Compound	System	Theory	Remark	Change in adsorbate binding energy from the clean surface (positive = weakened, negative = strengthened) [eV]
HCOO/Ru(10-15) with 1.8 EtCp nm⁻² preadsorbed	slab area 1.69 × 10⁻¹⁴ cm² per cell	optB88-vdW//rev-vdW-DF2	the same calculation in rev-vdW-DF2 missed its lab check on clean surfaces; the clean surface's cell may differ in width	-0.11
HCOOH* on Rh(111) with C5H5 preadsorbed at 1.3 nm⁻²	slab area 1.57 × 10⁻¹⁴ cm² per cell	optB88-vdW//rev-vdW-DF2	the same calculation in rev-vdW-DF2 missed its lab check on clean surfaces; an adsorbed state may be short-lived; the clean surface's cell may differ in width	0.04